Computed values

We ran DFT-LDA on ordered Hf0.75Zr0.25S1.25Se0.75 (Pm) (remark: doubtful) and found that its me* is 0.45 mₑ.
We ran WC on HfSrO2F2 (R3m) and found that its me* is 1.75 mₑ.
When GeSiC2 (R3m) is calculated with r2SCAN meta-GGA, the me* is 0.31 mₑ.
We ran TASK on HfSnSi2O8 (Pmmm) and found that its me* is 0.47 mₑ.
When SnHfZn4O8 (P2/m) is calculated with r2SCAN meta-GGA, the me* is 0.28 mₑ.
We ran DFT (PBEsol) on MoZrNa2O6 (R3) (remark: doubtful) and found that its me* is 0.81 mₑ.
We ran DFT (PBEsol) on double perovskite ReSr2LiO6 (Fm-3m) (remark: doubtful: the pseudopotential, basis or grid may have caused an error) and found that its me* is 0.86 mₑ.
When Ruddlesden-Popper strontium orthotitanate is calculated with LAK (remark: doubtful), the me* is 0.70 mₑ.
When TiSi4C5 (P3m1) is calculated with DFT (PBEsol), the me* is 1.18 mₑ.
We ran PW91 on Cu3TeS3Cl (R3m) (-2.4% biaxial (10-10) strain at constant perpendicular cell length) and found that its me* is 0.60 mₑ.
We ran DFT (PBE) on Sr2BN2Cl (R-3m) and found that its me* is 0.42 mₑ.
We ran DFT (PBEsol) on K2Si2O5 (I41/a) (-2% biaxial strain in the (110) plane) and found that its me* is 0.52 mₑ.
When Mg6PAs3 (R-3m) is calculated with DFT-LDA, the me* is 0.29 mₑ.
When BeCd3S2Se2 (Cmm2) is calculated with DFT (PBEsol), the me* is 0.14 mₑ.
When NaNbO3 (sodium niobate) (R3m) (-0.8% [0001] uniaxial strain) is calculated with DFT (PBEsol), the me* is 0.77 mₑ.
We ran DFT (PBE) on zinc-blende gallium nitride and found that its me* is 0.16 mₑ. Experimentally, GaN (F-43m) has an electron mass of 0.15 m_e (zincblende).